Simulation summary

## CH3CH2OH* → CH3CHOH* + H* on Ir(111) precovered with 2.9 CH2CHCH2/nm², A = 1.03 nm²
rev-vdW-DF2 results
breaking C-H bond distance at the TS: 1.55 Å
ν‡ (magnitude of the imaginary frequency, fixed slab): 828 cm^-1
net Bader charge of the adsorbate at the transition state: 0.05 e
ZPE correction to the forward barrier: -0.15 eV

## HF-adsorbed fluorinated m-HfO2(-111) (rearranged, with surface F, 0.8 HF/nm²), cell area 1.31 nm²
RPBE//r2SCAN+rVV10 results
remark: a rebuilt layer, which a real surface needn't reach
E_vac(modified) − E_vac(unmodified), each relative to the potential deep in the slab: -0.35 eV

## stepped Mo(321) slab with one H-for-Mo substitution in its topmost atomic plane, including vacancy formation, with H sitting at the side of the vacancy
r2SCAN+rVV10 on rescaled rev-vdW-DF2 geometries results
remark: the same calculation in rev-vdW-DF2 missed its lab check on pure metals
E_subst(H_Mo) relative to ½ H2(g) and Mo(s): -0.39 eV
energy of segregation from the corresponding site 4.0 Å deep to this site (negative if favorable): -3.09 eV

## low-density a-InGaZnO4 model with ρ = 4.75 g·cm⁻³, O atom (neighbours Ga at 1.86 Å (which has 4 O), Ga at 1.87 Å (4 O), In at 2.17 Å (5 O); 2.55 Å from the defect) at an O vacancy (charge +2; the missing O was bonded to 3 In and 1 Ga; nearest metals In at 2.0 Å, In at 2.2 Å, Ga at 2.4 Å, In at 2.8 Å and Zn at 3.6 Å)
DFT (r2SCAN) results
remark: not checked against measurements; a learned potential made the glass; includes a lasting rearrangement of the glass; without the cell's charged background, about 0.2 eV higher per unit of positive charge; with the core hole its sign may differ
O 1s BE shift (initial state only) vs. mean O BE of the defect-free film: 0.62 eV
change in the atom's initial-state O 1s binding energy on introducing the defect: 0.87 eV